Simulation summary

Compound  Space group  Functional  Sizes of spin moments (with spin-orbit coupling, Yb) [μB]
C14H9O10S2Yb  #2  r2SCAN+rVV10  0.88